formula & symmetry & case & functional & calculated min. direct gap [eV] \\
\hline
tetragonal Hg1 Na2 O2 & I4/mmm & at 2.5 GPa & rev-vdW-DF2 & 1.706 \\
rhombohedral S2 Tl1 Y1 & R$\bar{3}$m & on the lattice of KYS2 & HSE06@PBE & 3.037 \\